Simulation summary

Crystal	Symmetry	Case	Functional	Remark	Result
intralayer interstitial Re in free-standing monolayer WSe<sub>2</sub> (2H phase)	-	-	HSE	the same atoms are lower as another defect; its charges may be different centres; such values missed their lab check	transition level above valence band (0/-1) 1.36 eV; transition level below conduction band (0/-1) 0.72 eV; transition level relative to the vacuum level (0/-1) -4.11 eV
monoclinic ZrO<sub>2</sub>	No. 14	palladium at the zirconium position (Pd<sub>Zr</sub>), total spin moment of 0 μB in the -2 charge state and 1 μB in the -3 charge state	HSE	-	transition level above valence band (-2/-3) 4.20 eV; transition level below conduction band (-2/-3) 1.09 eV
alpha-Ga<sub>2</sub>O<sub>3</sub>	-	strontium at the gallium position (Sr<sub>Ga</sub>)	DD-RSH-CAM	the host's gap may be too wide; this method missed its lab check	transition level above valence band (+1/-1) 2.01 eV; transition level below conduction band (+1/-1) 3.88 eV
ZnTe	No. 216	nickel at the zinc position (Ni<sub>Zn</sub>), total spin moment of 2 μB in the 0 charge state and 1 μB in the -1 charge state	DD-r2SCAN	-	transition level above valence band (0/-1) 1.26 eV; transition level below conduction band (0/-1) 1.23 eV
zinc-blende GaAs	-	palladium at the gallium position (Pd<sub>Ga</sub>), lowest-energy configuration for each charge state	DD-r2SCAN	the spin is unsure	transition level above valence band (+1/0) 0.10 eV; pressure coefficient of the transition level's height above the valence band (+1/0) 1 meV/GPa; pressure coefficient of the transition level's depth below the conduction band (+1/0) 113 meV/GPa
alpha-Al<sub>2</sub>O<sub>3</sub>	-	zirconium–zinc defect pair (Zr<sub>Al</sub>–Zn<sub>Al</sub>), lowest-energy configuration for each charge state	DD-r2SCAN	its two charges lie on unlike sites or axes; not checked against measurements	transition level above valence band (0/-1) 7.71 eV; pressure coefficient of the transition level's height above the valence band (0/-1) 13 meV/GPa; pressure coefficient of the transition level's depth below the conduction band (0/-1) 38 meV/GPa
monoclinic HfO<sub>2</sub>	-	vacancy–carbon defect pair (Va<sub>O</sub>–C<sub>O</sub>), 3-fold Hf-coordinated O site (mean distance 2.08 Å) and 3-fold Hf-coordinated O site (mean distance 2.08 Å), total magnetic moment 1 μB for q = +3 and 0 μB for q = +2, metastable configuration for q = +2	DD-r2SCAN	it has rearranged away from the named sites; one charge is never the lowest (negative U)	transition level above valence band (+3/+2) 3.42 eV; transition level below conduction band (+3/+2) 3.16 eV
C	No. 227	substitutional cadmium dopant (Cd<sub>C</sub>), total spin moment of 3 μB in the +1 charge state and 2 μB in the 0 charge state	HISS	this method missed its lab check	transition level above valence band (+1/0) 1.93 eV; transition level below conduction band (+1/0) 4.09 eV
diamond-cubic Ge	-	hydrogen–silicon defect pair (H<sub>i</sub>–Si<sub>Ge</sub>), lowest-energy configuration for each charge state	DD-r2SCAN	-	transition level above valence band (+1/-1) 0.22 eV; pressure coefficient of the transition level's height above the valence band (+1/-1) -28 meV/GPa; pressure coefficient of the transition level's depth below the conduction band (+1/-1) 76 meV/GPa
3C-SiC	-	cobalt at the silicon position (Co<sub>Si</sub>), spin magnetic moments of 3 and 4 μB in charge states 0 and -1, respectively, metastable in charge state 0	HSE	the spin is unsure	transition level above valence band (0/-1) 0.94 eV; transition level below conduction band (0/-1) 1.28 eV
tellurobismuthite (Bi<sub>2</sub>Te<sub>3</sub>)	-	interstitial molybdenum (Mo<sub>i</sub>)	DD-RSH-CAM	a lower state may be missing; spin-orbit coupling matters here, and is left out; less sure for a partly filled d or f shell; this method missed its lab check	transition level above valence band (+3/+1) 0.64 eV; transition level below conduction band (+3/+1) 0.06 eV
ordered Hf<sub>0.5</sub>Zr<sub>0.5</sub>O<sub>2</sub>	No. 7	yttrium–carbon defect pair (Y<sub>Zr</sub>–C<sub>O</sub>), ordered alloy, lowest-energy configuration for each charge state	HSE	its two charges lie on unlike sites or axes; not checked against measurements	transition level above valence band (+1/-1) 3.32 eV; pressure coefficient of the transition level's height above the valence band (+1/-1) 1 meV/GPa; pressure coefficient of the transition level's depth below the conduction band (+1/-1) 10 meV/GPa